Calculated properties

europium osmium rhodium silicide EuOsRhSi<sub>2</sub> (No. 119), 189Os Mössbauer resonance
functional: r2SCAN
isomer shift against a source of ¹⁸⁹Ir (Os): 0.08 mm/s
quadrupole coupling (Os): 6.75 mm/s
field gradient Vzz (Os): 9.47 ×10²¹ V/m²
field gradient's asymmetry (Os): 0.00

ruthenium osmium phosphide RuOsP<sub>4</sub> (No. 10), 189Os Mössbauer resonance
functional: r2SCAN
isomer shift against a source of ¹⁸⁹Ir (Os): 0.13 mm/s
quadrupole coupling (Os): 29.18 mm/s
field gradient Vzz (Os): 41.0 ×10²¹ V/m²
field gradient's asymmetry (Os): 0.70

calcium osmium silicide CaOsSi (No. 129), 189Os Mössbauer resonance
functional: r2SCAN
isomer shift against a source of ¹⁸⁹Ir (Os): 0.18 mm/s
quadrupole coupling (Os): 23.30 mm/s
field gradient Vzz (Os): 32.7 ×10²¹ V/m²
field gradient's asymmetry (Os): 0.00

uranium osmium silicide UOs<sub>2</sub>Si<sub>2</sub> (No. 139), 189Os Mössbauer resonance
functional: r2SCAN
isomer shift against a source of ¹⁸⁹Ir (Os): 0.00 mm/s
quadrupole coupling (Os): 5.54 mm/s
field gradient Vzz (Os): 7.78 ×10²¹ V/m²
field gradient's asymmetry (Os): 0.18

Os-Mn-Al compound Os<sub>2</sub>MnAl (No. 225), 189Os Mössbauer resonance
functional: r2SCAN
isomer shift against a source of ¹⁸⁹Ir (Os): -0.06 mm/s
quadrupole coupling (Os): 0.06 mm/s
field gradient Vzz (Os): 0.086 ×10²¹ V/m²
field gradient's asymmetry (Os): 0.00

cerium osmium silicide CeOsSi (No. 129), 189Os Mössbauer resonance
functional: r2SCAN
isomer shift against a source of ¹⁸⁹Ir (Os): -0.18 mm/s
quadrupole coupling (Os): 7.20 mm/s
field gradient Vzz (Os): 10.1 ×10²¹ V/m²
field gradient's asymmetry (Os): 0.00

gadolinium osmium aluminum boride GdOs<sub>2</sub>Al<sub>2</sub>B (No. 123), 189Os Mössbauer resonance
functional: r2SCAN
isomer shift against a source of ¹⁸⁹Ir (Os): 0.11 mm/s
quadrupole coupling (Os): -15.01 mm/s
field gradient Vzz (Os): -21.1 ×10²¹ V/m²
field gradient's asymmetry (Os): 0.94

cerium osmium germanide CeOsGe<sub>3</sub> (No. 107), 189Os Mössbauer resonance
functional: r2SCAN
isomer shift against a source of ¹⁸⁹Ir (Os): -0.03 mm/s
quadrupole coupling (Os): -3.61 mm/s
field gradient Vzz (Os): -5.07 ×10²¹ V/m²
field gradient's asymmetry (Os): 0.07

gadolinium osmium boride GdOsB<sub>2</sub> (No. 62), 189Os Mössbauer resonance
functional: r2SCAN
isomer shift against a source of ¹⁸⁹Ir (Os): -0.06 mm/s
quadrupole coupling (Os): 13.54 mm/s
field gradient Vzz (Os): 19.0 ×10²¹ V/m²
field gradient's asymmetry (Os): 0.66

titanium nickel osmium antimonide Ti<sub>2</sub>NiOsSb<sub>2</sub> (No. 122), 189Os Mössbauer resonance
functional: r2SCAN
isomer shift against a source of ¹⁸⁹Ir (Os): -0.33 mm/s
quadrupole coupling (Os): 1.08 mm/s
field gradient Vzz (Os): 1.52 ×10²¹ V/m²
field gradient's asymmetry (Os): 0.00